Computed values

Formula & Space group & Case & Theory & Remark & Result \\
\hline
ligand substitution [Ru(H2O)6]²⁺ + C3H3N2⁻ ⇄ [Ru(C3H4N2)(OH)(H2O)4]⁺ + H2O in aqueous medium & - & ligand, in any protonation state: imidazole & ωB97M-V/C-PCM//B3LYP-D4 with no outer waters & the same calculation in ωB97M-V/SMD missed its lab check & log10 of the stability constant at 25 °C 19.1 \\
wurtzite ZnO & - & titanium-for-zinc substitution, lowest-energy configuration for each charge state & DD-r2SCAN & not checked against measurements & lowest eigenvalue of the elastic dipole tensor in charge state +2, with the Fermi level at the VBM (positive for lattice expansion) 5.4 eV; median eigenvalue of P_ij for q = +2 and E_F = E_v (positive = lattice expansion) 8.5 eV; largest principal value of the elastic dipole tensor in charge state +2 with the Fermi level at the VBM (positive for lattice expansion) 8.5 eV \\
Si–O scission in SiO2 by NH2OH(aq) (attacking atom: O, cluster model: Si(OSiH3)3-OH) & - & microsolvated by 3 extra waters, 1 mol/L etchant, associative route & ωB97M-V/SMD//B3LYP-D4 & this method missed its lab check & electronic energy of the pre-reaction complex with respect to the separated reactants -37.7 kJ mol⁻¹; ΔE_elec of TS1 (Si-O formation) vs. separated reactants -20.5 kJ mol⁻¹; ΔE_el (separated reactants → INT1 adduct) -44.9 kJ mol⁻¹; electronic energy of the hydrogen-transfer transition state (TS2) referenced to the infinitely separated reactants 4.9 kJ mol⁻¹; electronic energy ΔE of intermediate 2 (adduct) referenced to the free reactants -2.7 kJ mol⁻¹; electronic energy of TS3 (Si-O bond cleavage) relative to the separated reactants 5.9 kJ mol⁻¹ \\
amorphous Al2O3 on an amorphous In3GaZn2O8 substrate & - & mean line of the regular Zn atoms inside the amorphous In3GaZn2O8 in a stack & HSE06 ΔSCF & one small model of the interface & Zn 2p3/2 photoelectron binding energy E_b (from the a-In3GaZn2O8 valence-band top, scale anchored to one experimental line) 1019.12 eV \\
amorphous indium gallium oxide with an atomic In:Ga ratio of 1:2 & - & Ga atom (bonded to 5 O; 3.95 Å from the defect) at an O vacancy (charge 0; the missing O was bonded to 2 In and 2 Ga; nearest metals Ga at 1.5 Å, In at 1.9 Å, In at 2.3 Å, Ga at 2.5 Å and Ga at 3.4 Å) & LAK on r2SCAN geometries & such values missed their lab check; a learned potential made the glass & C_Q (e²qQ/h) of ⁷¹Ga 14.2 MHz \\
Se⁻ + SH channel in DEA to Se(SH) in the gas phase & - & - & CCSD(T)//ωB97X-D3(BJ) & not checked against measurements & thermodynamic energy threshold E_thr at 0 K 0.64 eV \\
free-standing (112) slab of tetragonal (P42/nmc) HfO2 with 8 cation layers & - & Miller indices referred to a 3.6 × 3.6 × 5.2 Å cell, under -3% biaxial strain, clean surfaces & PBEsol on r2SCAN+rVV10 geometries & not checked against measurements; it may have no barrier to the lower form; only metastable & surface formation energy (mean of both faces, relative to the equally strained crystal) 1.57 J/m^2; energy above the unstrained bulk P21/c phase 615.2 meV per cation; magnitude of the vacuum-level step across the film 0.00 eV \\
clean a-InGaZnO4 slab & - & C atom (bonded to 3 H and N; C-N 1.47 Å) of intact adsorbed Sn(NMe2)4, θ = 0.86 nm⁻² & r2SCAN on r2SCAN+rVV10 geometries & one small patch, and a learned potential made the glass & Q_Bader of C (ground state) 0.39 e; net Bader charge of the core-ionized carbon atom, core-hole charge included -0.80 e; core-hole-induced increase in the adsorbate's Bader electron count (overestimates CT) 0.18 \\
antipolar orthorhombic (Pbca) Hf0.5Zr0.5O2 with Si on 6.25% of the cation sites & - & clamped to the polar phase's (001) plane at +1% biaxial strain, in its own lowest orientation, one quasi-random Hf15Zr15Si2O64 cell & r2SCAN+rVV10 & - & cell volume per cation 33.51 Å3; mean biaxial stress (tension positive) 5.3 GPa \\
α-AlF3(01-12) with one extra AlF3 formula unit & - & reaction Al* + F* + Hacac(g) → Al(acac)* + HF(g) at the added Al atom (originally bonded to 5 F), in-plane supercell area: 1.92 nm2 & r2SCAN+rVV10 & not checked against measurements; a state may be metastable & ΔE of ligand uptake -0.80 eV \\
wurtzite AlN & P63mc, No. 186 & aluminum vacancy, lowest-energy configuration for each charge state & HSE06 & not checked against measurements & change in defect formation energy at -1.5% volumetric strain under hydrostatic deformation, charge state -3, Fermi level at the VBM 129 meV; change in defect formation energy at +1.5% volumetric strain under hydrostatic deformation, charge state -3, Fermi level at the VBM -145 meV; ΔE_form (-2% biaxial strain, (001) plane, q = -3, E_F at VBM) 910 meV; ΔE_form (+2% biaxial strain, (001) plane, q = -3, E_F at VBM) -1072 meV; E_form(ε = -1%) − E_form(ε = 0), uniaxial σ ∥ [100], q = -3, E_F = E_V, lowest-energy orientation 182 meV; E_form(ε = +1%) − E_form(ε = 0), uniaxial σ ∥ [100], q = -3, E_F = E_V, lowest-energy orientation -194 meV \\
WO3 & P21/c, No. 14 & antimony-for-tungsten substitution & r²SCAN & this charge state isn't settled & net atomic charge of Sb from Bader analysis, defect charge state +2 3.16 e; net atomic charge of Sb from Bader analysis, defect charge state 0 3.23 e; net atomic charge of Sb from Bader analysis, defect charge state -1 3.21 e \\
amorphous SiO2 with 4.1 OH per nm² & - & reaction Mo(cht)(CO)3 → Mo(cht)(CO)2* + CO (Mo(cht)(CO)3 = tricarbonyl(cycloheptatriene)molybdenum) at a full inhibitor layer of (dimethylamino)trimethylsilane (bound by SiMe3(NMe2) + H* → SiC3H9* + C2H7N; 2.8 per nm²), less one molecule per cell,, 1.45 nm² cell, gas at 10 Pa & transition-state theory on rev-vdW-DF2//r2SCAN+rVV10 & not checked against measurements; from a constrained structure, not a true saddle; one patch of a glass that a learned potential made; the slab has a lower form; with estimated vibrations & log10 of the net rate per site in s⁻¹ at 150 °C, for this reaction in the absence of competing ones -18.6; log10 of the net rate per site in s⁻¹ at 250 °C, for this reaction in the absence of competing ones -15.3; log10 of the net rate per site in s⁻¹ at 350 °C, for this reaction in the absence of competing ones -13.0 \\
L12 Ni3Ge & Pm-3m & r2SCAN structure & HSE06 & - & ρ₀λ figure of merit in the constant-mean-free-path approximation 35.0 ×10⁻¹⁶ Ω m² \\
amorphous Si3N4 surface with 4.3 NH2 nm⁻² and 4.3 NH nm⁻² & - & reaction N-H* + Ru(EtCp)2 → N-Ru(EtCp)* + EtCpH (Ru(EtCp)2 = bis(ethylcyclopentadienyl)ruthenium) at a full inhibitor layer of butylamine (bound by BuNH2 → C4H11N*; 1.7 per nm²), less one molecule per cell,, in-plane cell area 1.16 nm², pressure of the gas 10 Pa & transition-state theory on ωB97M-V//r2SCAN+rVV10 & not checked against measurements; an unconfirmed saddle; its edge-sharing tetrahedra may be unusually reactive; one patch of a glass that a learned potential made; the slab has a lower form; with estimated vibrations & Arrhenius activation energy referenced to the adsorbed state at 250 °C 3.00 eV; log10[k(250 °C)/s⁻¹] for the adsorbed precursor state reacting -16.0; log k_b (base 10, backward reaction, s⁻¹) at 250 °C 8.8; log10 of the reaction probability per impingement at T = 250 °C -23.8 \\
In2O3 in the amorphous state & - & O atom (bonded to 4 In; 2.89 Å from the defect) at an O vacancy holding one H (charge +1; as H on metal; the missing O was bonded to 3 In; nearest metals In at 2.2 Å, In at 2.2 Å, In at 2.3 Å, In at 3.8 Å and In at 3.8 Å) & LAK on r2SCAN geometries & such values missed their lab check; a learned potential made the glass & ¹⁷O NMR quadrupolar coupling parameter C_Q 1.56 MHz \\